First-principles data

At the HSE06 on r²SCAN geometries level, a Zn atom (bonded to 4 O; 3.98 Å from the defect) at interstitial H (charge +1; as a hydroxyl; nearest metals Zn at 2.5 Å, Zn at 2.5 Å, Zn at 2.6 Å, Zn at 2.6 Å and Zn at 2.6 Å) in amorphous In-Zn oxide (In:Zn = 1:3) (remark: such values missed their lab check; a learned potential made the glass; includes a lasting rearrangement of the glass) shows a ⁶⁷Zn NMR quadrupolar coupling parameter C_Q of 24.5 MHz.
According to B2GP-PLYP-D3(BJ)//ωB97X-D3(BJ), gas-phase negative ion formation via e⁻ + SnH2F → SnHF⁻ + H (remark: not checked against measurements) has an E_th (thermochemical, 0 K) of 0.31 eV.
According to HSE06 hybrid DFT, Al-site Fe (Fe_Al) in w-aluminum nitride (energetically preferred configuration in each charge state) (remark: not checked against measurements) has a lowest principal value of the defect elastic dipole, q = +1, Fermi energy at the valence-band maximum (expansion positive) of 1.0 eV, a median eigenvalue of P_ij for q = +1 and E_F = E_v (positive = lattice expansion) of 1.0 eV and a largest eigenvalue of the defect force-dipole tensor at charge +1, with the Fermi level at the valence band edge (positive when the defect expands the lattice) of 3.1 eV.
At the r²SCAN+rVV10 level, one HF molecule in amorphous organosilicate dielectric (SiCOH) averaging 0.33 methyl groups per silicon atom (simulated as Si30C10O55H30) (at one cell's bottleneck, in a ring of 10 Si and 10 O atoms, centred 2.62 Å from the nearest atom of the undisturbed glass, closest contact H to H 2.14 Å, at the transition state) (remark: the glass is a bond-switching model) shows an ω_harm of the guest (highest mode, fixed host) of 3990 cm⁻¹, a 2nd highest harmonic frequency of the guest (host atoms fixed) of 350 cm⁻¹, a 3rd largest harmonic wavenumber of the guest species with the host immobilized of 150 cm⁻¹, a 4th highest harmonic frequency from the guest-only partial Hessian of 140 cm⁻¹ and a 5th highest harmonic frequency from the guest-only partial Hessian of 40 cm⁻¹.
At the PBEsol on HSE06 geometries level, interstitial Ga (Ga_i) in 3C-gallium phosphide (charge +2, spin 1/2, about Td symmetry, nucleus: Ga with 4 P at 2.34 to 2.45 Å, 4.86 Å from the atom with the most spin, mean of 4 alike) shows a Voronoi spin population of the atom of 0.049 electrons.
At the r²SCAN ΔSCF level, Ga on Hf's site next to Si on Hf's site in HfZrO4 [Pc] (polar orthorhombic phase, Hf and Zr in alternate (001) planes, charge -1, atom: O with 1 Si at 1.66 Å, 1 Ga at 1.93 Å and 1 Zr at 2.23 Å, 1.7 Å from the defect) (remark: such values missed their lab check) shows an O 1s BE shift referenced to the same crystallographic site in the pristine host of 0.92 eV, an O 1s core-level binding energy shift relative to the average over O sites in the perfect crystal of 0.70 eV, an initial-state O 1s binding-energy shift with respect to the corresponding site in the pristine crystal of 0.47 eV and a final-state relaxation contribution to the O 1s BE shift from the perfect-lattice value at the same site of 0.45 eV.
At the transition-state theory with Eckart tunneling on ωB97M-V//ωB97X-D3(BJ) level, the homogeneous gas reaction in which SiCl(CH3)3 and Si2H6 swap ligands to yield SiH(CH3)3 and SiH3SiH2Cl (remark: not checked against measurements) shows a log₁₀ reaction probability per collision (100 °C, high-pressure limit) of -30.5, a log₁₀ reaction probability per collision (200 °C, high-pressure limit) of -25.1, a log₁₀ reaction probability per collision (300 °C, high-pressure limit) of -21.6 and a log₁₀ reaction probability per collision (400 °C, high-pressure limit) of -19.1.
At the ωB97M-V//ωB97X-D3(BJ) level, the gas-phase dissociation Ta(NtBu)(NH2)3⁻ → Ta(NH2)3 + NtBu⁻ (remark: not checked against measurements; the ion is at best metastable) shows a D(0 K) of 5.43 eV.
At the r2SCAN meta-GGA level, a Ga atom (bonded to 4 O; 3.70 Å from the defect) at an O vacancy holding one H (charge +1; as H on metal; the missing O was bonded to 2 Ga and 1 Zn; nearest metals Ga at 1.7 Å, Zn at 1.8 Å, Ga at 2.8 Å, Zn at 3.4 Å and Ga at 3.7 Å) in amorphous InGaZnO4 of low density (5.24 g/cm³) (remark: such values missed their lab check; a learned potential made the glass; the structure isn't a minimum in HSE06; includes a lasting rearrangement of the glass) shows a quadrupole interaction constant C_Q of the ⁷¹Ga nucleus of -16.7 MHz and an asymmetry parameter of the nuclear quadrupole interaction of 0.46.
According to PBE0-D3(BJ), the gas-phase reaction SiMe3Cl + H2O → SiMe2Cl(OH) + CH4 has an absolute value of the TS imaginary frequency of 1100 cm⁻¹, a transition-state O-H bond length (bond being broken) of 1.297 Å, a transition-state Si-C bond length (bond being broken) of 2.190 Å, a C-H distance of the forming bond at the TS of 1.301 Å and a Si-O distance of the forming bond at the TS of 1.897 Å.
According to PBEsol + Boltzmann transport with a constant mean free path, CaCuP [P6_3/mmc] (r2SCAN-optimized geometry) (remark: the same calculation in r2SCAN missed its lab check; it has a gap, or nearly one, in some functional, so may be no metal; a component's sign depends on the scattering that is assumed; so anisotropic that a polycrystal's value can lie far from the mean) has a weak-field ordinary Hall coefficient at 295 K with the magnetic field along the a axis of -80.6 ×10⁻¹⁰ m³/C, a low-field ordinary R_H (295 K, H ∥ c) of 33.7 ×10⁻¹⁰ m³/C and an ordinary ⟨R_H⟩ (295 K, B → 0, orientation average) of -42.5 ×10⁻¹⁰ m³/C.
At the r²SCAN on r²SCAN+rVV10 geometries level, a Mg atom (bonded to 6 C, and to 2 N of the surface) of intact adsorbed MgCp2 on amorphous Si3N4 (NH2: 4.3 nm⁻², NH: 4.3 nm⁻²) (adsorption density 0.86 nm⁻²) (remark: one small patch, and a learned potential made the glass; the surface is metastable, as it has a lower form; partly dissociated, with a bond stretched by over 18%) shows a Bader effective charge of magnesium in the ground state of 1.66 e, a Bader charge on Mg in the core-hole state, including the charge of the hole of 2.08 e and a gain in QTAIM electron population of the adsorbate due to the core hole (exaggerates the charge transfer) of 0.20.
At the PBEsol on r²SCAN+rVV10 geometries level, a (111)-stacked superlattice of perovskite-structured SrTiO3 and CaZrO3 (3 and 1 cation planes in turn, stress-free, space group R3, pseudocubic axes a ≤ b ≤ c) (remark: not checked against measurements) shows a mean Born effective charge Z*_aa of O of -3.01 e, a bb component of the Born effective charge tensor averaged over O sites of -3.01 e and an average Born effective charge of O along the c axis of -3.01 e.
At the r²SCAN + spin-orbit coupling level, 4H-silver (remark: not checked against measurements) shows a total Fermi surface area, summed over both spins of 35.5 Å⁻², a Fermi velocity averaged over the Fermi surface of 14.7 ×10⁵ m/s and an electronic density of states at the Fermi energy, N(E_F) of 0.266 states/(eV atom).
At the LAK on r²SCAN geometries level, a Ga atom (bonded to 5 O; 3.97 Å from the defect) at an O vacancy holding two H (charge 0; as two H on metals; the missing O was bonded to 2 In and 1 Zn; nearest metals In at 2.0 Å, Zn at 2.3 Å, In at 2.4 Å, Ga at 2.8 Å and Ga at 3.4 Å) in a-InGaZnO (In:Ga:Zn = 3:2:1) (remark: such values missed their lab check; a learned potential made the glass) shows a quadrupole interaction constant C_Q of the ⁷¹Ga nucleus of 12.0 MHz.
At the B2GP-PLYP-D3(BJ)//ωB97X-D3(BJ) level, the gas-phase dissociation WF5(OtBu) → WF4(OtBu) + F (remark: not checked against measurements) shows a BDE at 0 K of 5.13 eV.
According to PBE0-D3(BJ)//ωB97X-D3(BJ), the reaction SiCl2(OH2)(g) → SiCl(OH2)(g) + Cl(g) (remark: not checked against measurements) has a BDE at 0 K of 4.40 eV.
At the ωB97M-V//r²SCAN+rVV10 with a CCSD(T) cluster correction level, the etch step (*Si)2SiCl2 + HCl(g) → (*Si)SiCl3 + *SiH (HCl breaking the Si-Si back bond; once the site has reacted with 1 HCl) on Si(111) with one H bonded to every outermost Si atom (periodic surface cell, 1.15 nm² in area) (remark: r2SCAN+rVV10 missed its lab check on barriers) shows an E_a from the adsorbed state of 2.06 eV, an energy of the transition state relative to the isolated reactants of 1.87 eV and a reverse barrier of 2.30 eV.
According to r²SCAN with semicore states, an O atom (bonded to 1 In, 1 Ga and 1 Zn at 1.83 to 2.07 Å) in a-InGaZnO (In:Ga:Zn = 1:1:2) (defect-free, melt-quenched sample 5) (remark: such values missed their lab check; a learned potential made the glass) has a ¹⁷O quadrupolar coupling constant C_Q of 5.70 MHz.
According to PBE0-D3(BJ)//ωB97X-D3(BJ), gaseous NiMe2 (name: dimethylnickel) (remark: a ground state's spin is unsure) has a singlet–triplet splitting ΔE_ST (singlet minus triplet, no ZPE) of 0.14 eV.
According to binary-encounter-Bethe (BEB) theory on Hartree-Fock orbitals with an ωB97M-V threshold, gaseous AlH2(SMe) (name: dihydrido(methanethiolato)aluminium) (remark: not checked against measurements) has a total electron ionization cross section at 10 eV of 0.113 Å², a total electron ionization cross section at 12 eV of 0.698 Å², a total electron ionization cross section at 15 eV of 2.17 Å², a total electron ionization cross section at 20 eV of 4.84 Å², a total electron ionization cross section at 30 eV of 8.18 Å² and a total electron ionization cross section at 50 eV of 10.4 Å².
According to transition-state theory on ωB97M-V//r²SCAN+rVV10, the reaction O-H* + AlMe2(OiPr) → O-AlMe(OiPr)* + CH4 (AlMe2(OiPr) = isopropoxodimethylaluminium) at a full inhibitor layer of aniline (bound by aniline + OH* → C6H6N* + H2O; 4.5 per nm²) on amorphous Al2O3 film surface with an areal OH density of 7.2/nm² (1.11 nm² slab cell, gas phase at 10 Pa) (remark: not checked against measurements; one patch of a glass that a learned potential made; the slab has a lower form; with estimated vibrations) has an Arrhenius activation energy of the reaction from the adsorbed state at 250 °C of 1.07 eV, a log10 of the rate constant from the adsorbed state in s⁻¹ at 250 °C of -2.0 and a log10 of the reactive uptake coefficient at 250 °C of -14.8.
At the scalar-relativistic Hartree-Fock level, the isolated neutral Br–I diatomic system (head-on impact, CM-frame energies, lowest electronic state obtained) (remark: not checked against measurements) shows a turning-point distance for a collision energy of 1000 eV of 0.687 Å and a turning-point distance for a collision energy of 3000 eV of 0.4813 Å.
At the r2SCAN meta-GGA level, Pca2₁ HfO2 with 6.25% Al on cation sites and compensating vacancies on 1.56% of O sites, dopants filling adjacent cation planes perpendicular to the b axis in turn (uniform P → −P switching, polar ↔ spacer layer conversion, unstressed Hf30Al2O63 cell) (remark: not checked against measurements; another path to the same state is lower) shows a transition-state energy for polarization switching, relative to the initial polar state of 41.6 meV per formula unit.